Calculated properties

Crystal	Space group	Theory	Shortest As–neighbor distance in the first coordination shell [angstrom]	Longest As–X distance (X = first-shell neighbor) [angstrom]
Al4PAsSb2	Cm	HSE06	2.448	2.489
monoclinic LaY5As6	C2/m	r²SCAN	2.887	3.006